Simulation summary

Formula	Symmetry	Functional	Static εr
H-type La₂Si₂O₇	P1̄	r2SCAN meta-GGA	14.0
AgRuF₆	R3̄	r²SCAN and HSE06	5.2
Cs₃AuGe₄	Pmmn	r2SCAN meta-GGA	11.5
Rb₂MnCl₆	Fm3̄m	r²SCAN+U+rVV10 and HSE06	5.5
Sr₂ZnIrO₆	I4/m	r²SCAN and HSE06	23.4
K₅CuSb₂	R3̄m	r²SCAN and r²SCAN+rVV10	12.1
Sr2YAlS5	Cmc21	r2SCAN meta-GGA	12.1
GeSbF5	P1	r²SCAN and r²SCAN+rVV10	12.4
La₃InS₆	P2₁2₁2	r2SCAN meta-GGA	19.0
Cs₂MnP₂O₇	Pnma	r²SCAN+U and HSE06	6.3
Sc2V2O7	P-1	r²SCAN+U and HSE06	21.0
LaZnPO	P4/nmm	r2SCAN meta-GGA	24.0